HSEsol run on NaLi2Sr8Cu2Si4Cl5 (R-3m) finished: calculated direct band gap = 0.35 eV, density = 3.43 g/cm3, energy above the convex hull of competing phases = -17 meV/atom
r2SCAN run on hexagonal PbBe4HfO7 (P63mc) finished: calculated direct band gap = 4.52 eV
HSE06 run on cubic Sn6SiO8 (F-43m) finished: calculated direct band gap = 2.56 eV, calculated electronic band gap Eg with SOC included = 2.19 eV
HSE06 run on monoclinic RbCu(OH)4 (C2/m) finished: calculated direct band gap = 3.21 eV
HSE06 run on tetragonal CdAl2SiAs4 (I-4) finished: calculated direct band gap = 1.63 eV, calculated electronic band gap Eg with SOC included = 1.53 eV
HSE06 run on monoclinic Bi3AsTe3 (P21/m) finished: calculated direct band gap = 0.50 eV
HSE06 run on orthorhombic MgPH (Pnma) finished: calculated direct band gap = 2.81 eV, density = 1.72 g/cm3
HSE06 run on NbS2I2 (C2/m) finished: calculated direct band gap = 2.31 eV, calculated electronic band gap Eg with SOC included = 2.16 eV